DFT results

We ran HSE06 on Sr3CaIr2Au2In8 [Cm] and found that its near-Fermi-level density of states (DOS, window half-width ≈ 0.4 eV) is 0.382 states/eV per atom and its mixing energy relative to Sr2IrAuIn4 and Ca2IrAuIn4 in the Amm2 structure is -0.130 meV atom⁻¹.
We ran r²SCAN on TiRh4In2Ga [P4/mmm] and found that its unit cell dimension a is 4.309 angstrom, its cell parameter along the c axis is 6.610 angstrom, its density is 10.27 g/cm³, its average nearest-neighbor distance is 2.710 angstrom and its mean interatomic distance between indium and its 8 nearest neighbouring atoms is 2.715 angstrom.
We ran rev-vdW-DF2 on Ta-site Hf (site 3 of 3) in Ta3TiVC5 [R3m] (1 of 12 replaced) (remark: doubtful: it includes the strain energy of another functional's geometry) and found that its ΔE_sub is -0.78 eV.
When a thin (100)-oriented layer of Ba2TaAs3 (~13 Å thick, indexed on the ordered crystal's axes, outermost As replaced by P) is calculated with HSE06, the vacuum work function is 1.96 eV.
When the (11-20) surface of Co2Ag3Cu [P3m1] (5.4 Å film) is calculated with HSE06, the near-Fermi-level density of states (DOS, window half-width ≈ 0.2 eV) is 0.260 states/eV per atom, the degree of spin polarisation around E_F is -11.68 % and the max. atomic spin moment m_s is 2.059 μ_B.
When O-site S in Sr3NiPbO6 [R-3c] (1 of 24 replaced) is calculated with HSE06, the unit cell dimension a is 9.803 angstrom, the cell parameter along the c axis is 11.43 angstrom, the average distance from the dopant site to its 2 nearest neighbors is 2.413 angstrom and the ΔV/V (per-atom volumes) is 2.915 %.
When a thin (110)-oriented layer of MgYPt2 (ca. 7 Å thick, outermost magnesium exchanged for aluminum) is calculated with LDA (VWN), the near-Fermi-level density of states (DOS, window half-width ≈ 0.2 eV) is 0.347 states/eV per atom.
We ran HSE06 on Mg substituting for In in Ca2Zn4InGa3 [P-4m2] (1 in 4) (remark: doubtful) and found that its ΔE_sub is 0.17 eV.
When the (010) face of blossite (Cu2V2O7) (t_film = 5.1 Å) is calculated with HISS (remark: not the ground state), the valence band maximum below the vacuum level is 8.93 eV.
When a La5YAg4(110) slab [P4/mmm] (t_film = 5.3 Å) is calculated with HSE06 (remark: doubtful), the near-Fermi-level density of states (DOS, window half-width ≈ 0.2 eV) is 1.087 states/eV per atom.
When the (100) surface of BaMg2AuAg [I4mm] (8.9 Å film) is calculated with PET-OMAD-S (machine-learned potential), the surface energy is 0.68 J m⁻².
We ran HSE12 on an AgF(10-10) slab [P63/mmc] (t_film = 7.9 Å) and found that its valence band maximum below the vacuum level is 6.52 eV.
We ran PBEsol+SOC on Li2ReI6 [P-31m] (remark: not the ground state) and found that its magnetic moment per atom is 0.31 μ_B/atom.
We ran GGA-PBEsol on a Ti8C2N3(110) slab [C2/m] (t_film = 10.2 Å) and found that its near-Fermi-level density of states (DOS, window half-width ≈ 0.2 eV) is 0.834 states/eV per atom.
We ran HSE06 on an In3GaAsSb3(11-20) slab [R3m] (t_film = 8.9 Å) and found that its valence band maximum below the vacuum level is 5.00 eV.
When an orthorhombic V2O5(100) slab [Pmmn] (t_film = 3.5 Å) is calculated with r²SCAN, the valence band maximum below the vacuum level is 8.03 eV.